Calculated properties

| Crystal | Space group | System | Functional | Remark | Result |
|---|---|---|---|---|---|
| Lu₅Ge₃C | P6₃/mcm, hexagonal | cell and coordinates from the r²SCAN meta-GGA | HSE06 + Boltzmann transport with a constant mean free path | not checked against measurements | orbital contribution to the transverse MR ratio (3-axis avg., B·λ = 100 T·nm) 3.1 %; orbital contribution to the transverse MR ratio (3-axis avg., B·λ = 1000 T·nm) 75 %; longitudinal orbital MR (three-axis average, field × mean free path = 100 T nm) 1.6 %; longitudinal orbital MR (three-axis average, field × mean free path = 1000 T nm) 24 % |
| non-crystalline Al₂O₃ with 7.2 surface OH groups per square nanometer | - | reaction O-H* + RuCpEt(CO)2 → O-RuEt(CO)2* + CpH (RuCpEt(CO)2 = dicarbonyl(cyclopentadienyl)(ethyl)ruthenium), surface cell area 1.11 nm², p = 10 Pa | transition-state theory on HSE06-D3(BJ)//r2SCAN+rVV10 | r2SCAN+rVV10 missed its lab check on sticking probabilities; a higher saddle may lie on the way; one patch of a glass that a learned potential made; the slab has a lower form | log10(k_−1/s⁻¹) for the reverse step at 250 °C 9.5; base-10 logarithm of the reactive sticking coefficient, 250 °C -9.3 |
| Os | P6₃/mmc, hexagonal | isolated 1.9 nm thick (101̄0) slab, 16-atomic-layer slab, Os-terminated on both sides with an unrelaxed first interlayer spacing of 0.79 Å | r2SCAN | magnetic here, unlike the bulk, perhaps spuriously | relaxed d_1,2 (top layer = 1) 0.661 Å; relaxed d_2,3 (top layer = 1) 1.585 Å; relaxed d_3,4 (top layer = 1) 0.778 Å |
| gas-phase reaction SiCl3OH → SiCl2O + HCl | - | - | CCSD(T)//ωB97M-V | the same calculation in ωB97M-V missed its lab check on main-group barriers; the saddle lies below the separated products | activation enthalpy at 298 K (one step) 252.0 kJ/mol |
| an isolated pair of neutral B and Ir atoms | - | lowest electronic state found, relative to the separate atoms | scalar-relativistic PBE0 | not checked against measurements; lacks spin-orbit coupling, which matters here | pair potential V(r) at r = 1.3 Å 1.826 eV; pair potential V(r) at r = 1.4 Å -1.787 eV; pair potential V(r) at r = 1.5 Å -3.760 eV |
| Si-O bond cleavage in SiF₃-OB(OH)₂ (a borosilicate glass cluster model) by HF with H₃O⁺ in aqueous solution | - | 3 additional explicit water molecules, 1 M preassociated etchant, associative pathway | ωB97M-V/SMD//B3LYP-D4 | this method missed its lab check; a structure keeps a stray imaginary mode | Gibbs free energy of TS2 (Si–O bond formation with H transfer) relative to the separated reactants at 25 °C 29.9 kJ/mol |
| O vacancy with added F near the amorphous Al₂O₃/amorphous InGaZnO₄ interface | - | 1.5 Å from interface 1 on the amorphous InGaZnO₄ side | HISS | one site in one model; a nearby site is lower; a lower state of another sort isn't counted; a lower structure may be missing; not checked against measurements | binding energy with respect to atomic F (positive = exothermic binding) at E_F = E_V of amorphous InGaZnO₄ 2.74 eV; E_bind of F (isolated-atom reference, positive = stable against loss of the atom), E_F at mid-gap of amorphous InGaZnO₄ 4.51 eV |
| ethanol adsorbed on clean Ta(110) | - | molecularly adsorbed at 0.81 per nm² | r2SCAN+rVV10 | at best metastable, as a reacted form is lower in r2SCAN+rVV10 | closest bonding distance of adsorbate O to surface Ta 2.36 Å; maximum adsorption-induced C–O bond length change 0.059 Å; maximum adsorption-induced O–H bond length change 0.019 Å |
| AlN (101̄0) face with all top aluminum sites singly occupied by NH₂ and all top nitrogen sites singly occupied by hydrogen | - | surface Al atom (bonded to 4 N; 1.7 Å below the surface's top heavy atom; one of 6 alike) | HSE06 ΔSCF on r2SCAN+rVV10 geometries | its lab check passed, but had no case like this | Al 2p3/2 core-level shift with respect to the substrate line 0.02 eV |
| Si | - | substitutional vanadium, charge 0, spin 1/2, about D2d symmetry, nucleus: Si with 4 Si at 2.35 to 2.36 Å, 3.88 Å from the atom with the most spin, mean of 8 alike | DD-PBE0 on HSE06 geometries | the ground state is unsure; sensitive to the k-mesh; the isotropic part lacks core polarization | isotropic HFCC of ²⁹Si -16.0 MHz; anisotropic HF interaction constant b for ²⁹Si (defined by A∥ = a + 2b) 0.23 MHz |
| Ir | Fm-3m | intrinsic stacking fault on (111), in a short supercell | r2SCAN | rough | dilatation normal to the fault plane 0.00 Å |
| vacant O site in amorphous Ga₂O₃ | - | independent structural model 5 with 180 atoms | HSE06 + transition-state theory with r2SCAN prefactors | a learned potential made the glass; not checked against measurements | Arrhenius activation energy of the defect diffusivity (q = +2, 100–400 °C) 2.05 eV; log10 of the diffusion pre-exponential factor D_0 in cm²/s, charge state +2, 100 to 400 °C -0.2 |
| wurtzite-structure ZnO containing 8.33 at.% sodium and 8.33 at.% aluminum relative to total cations | - | cell and ions relaxed to zero stress, single Zn₄₀Na₄Al₄O₄₈ SQS cell | r2SCAN | the same calculation in HSE06 missed its lab check | calculated electronic band gap (counting any defect levels) 1.23 eV |
| a-SiO₂ | - | one triplet O2 molecule, bottleneck of the migration path in one cell (ring of 7 Si, 7 O), centred 2.1 Å from the nearest unperturbed host atom, with a shortest contact of 2.59 Å between O and O | transition-state theory on r2SCAN+rVV10 | not checked against measurements; a learned potential made the glass; the search can miss sites where the gas takes an electron or reacts; uncertain by an order of magnitude or more | log10 permeability coefficient (mol m⁻¹ s⁻¹ Pa⁻¹) for that cell at 25 °C, dilute gas -23.6; log10 permeability coefficient (mol m⁻¹ s⁻¹ Pa⁻¹) for that cell at 200 °C, dilute gas -20.5; log10 permeability coefficient (mol m⁻¹ s⁻¹ Pa⁻¹) for that cell at 400 °C, dilute gas -18.9; log10 permeability coefficient (mol m⁻¹ s⁻¹ Pa⁻¹) for that cell at 900 °C, dilute gas -17.1 |
| monoclinic HfO₂ | - | point defect Bᵢ, most stable configuration of each charge state | DD-r2SCAN | not checked against measurements | (3+/+) charge transition level above the VBM 4.35 eV; pressure coefficient of ε(+3/+1) − E_V -1 meV/GPa; pressure coefficient of E_C − ε(+3/+1) 9 meV/GPa |
| non-polar orthorhombic (Pbcn) HfO2 with N on 6.25% of the anion sites and compensating vacancies on 3.12% of the O sites | - | Hf₃₂O₅₈N₄ periodic cell, no epitaxial constraint, relaxed lattice | r2SCAN+rVV10 | - | volume per cation site 36.17 Å3 |
| pair of neutral Cl and Ir atoms in vacuum | - | lowest-energy state found, with respect to the isolated atoms | scalar-relativistic Hartree-Fock | not checked against measurements; lacks spin-orbit coupling, which matters here | pair potential V(r) at r = 1.6 Å 6.915 eV; pair potential V(r) at r = 1.8 Å 1.312 eV; pair potential V(r) at r = 2 Å -0.991 eV |
| aqueous cleavage of the Ge-O bond of Ge(OH)3-OSiH3 (a cluster model of SiGe's oxide) by acetic acid | - | 3 extra explicit H2O, [etchant] = 1 M, associative alternative to the lowest pathway found | ωB97M-V/C-PCM//B3LYP-D4 | this method missed its lab check | maximum Gibbs energy rise from the reactants or any minimum to a later transition state at 25 °C 73.5 kJ/mol |
| an O vacancy in amorphous In-Zn oxide (In:Zn = 1:5) | - | 150-atom sample no. 5 | HISS | a learned potential made the glass; not checked against measurements; the highest saddle's energy is only estimated | long-range migration barrier from the lowest-energy site, charge state +2 1.61 eV |
| reaction Ti(N(CH3)2)4(g) + 3 Al(CH3)3(g) → Al3Ti(s) + 4 CH3NCH2(g) + 5/2 C2H6(g) + 4 CH4(g) | - | - | RPBE//rev-vdW-DF2 | this method missed its lab check, putting depositions too far uphill | electronic contribution to the reaction energy -0.27 eV; reaction Gibbs energy at 200 °C with all gaseous species at partial pressures of 1 bar -3.66 eV; reaction Gibbs energy at 300 °C with all gaseous species at partial pressures of 1 bar -4.33 eV; reaction Gibbs energy at 400 °C with all gaseous species at partial pressures of 1 bar -4.99 eV |
| gaseous CF2ClI⁻ | - | doublet, anion of: chlorodifluoroiodomethane | ωB97X-D3(BJ) | - | C–F interatomic distance (central atom to ligand) 1.350 Å; C–Cl interatomic distance 1.810 Å; C–I interatomic distance 2.778 Å; ∠Cl–C–F 108 deg; ∠Cl–C–I 117 deg; fluorine–carbon–fluorine angle 106 deg |
| initially bare Al(110), after adsorbing 2.2 Cl per nm² | - | reaction HCl(g) → Cl(surface) + 1/2 H2(g), 0.90 nm² cell | r2SCAN+rVV10 | this method missed its lab check | mean reaction energy between zero coverage and this coverage -1.59 eV |
| ZnO | - | Hᵢ–Cu_Zn complex, charge +1, spin 1/2, about Cs symmetry, nucleus: Zn with 4 O at 1.96 to 2.02 Å, 3.04 Å from the atom with the most spin, mean of 2 alike | r2SCAN on HSE06 geometries | the isotropic part lacks core polarization | isotropic part of the zinc-67 hyperfine coupling -3.34 MHz; ⁶⁷Zn dipolar hyperfine coupling T (A∥ = a_iso + 2T) -0.41 MHz |
| Al(CH₃)₃F* + MoO₂F* → Al(CH₃)₂F* + MoO₂(CH₃)F* on Mo(110) | - | - | RPBE//rev-vdW-DF2 | close to its periodic image, so may depend on the cell's size; only an estimate, as no saddle converged | reaction barrier referenced to the separately adsorbed reactants 0.29 eV |